{"formula": "ZrPtPdAu", "sg": "Pmmm", "xc": "vdW-DF-cx", "atomic volume [A^3/atom]": 17}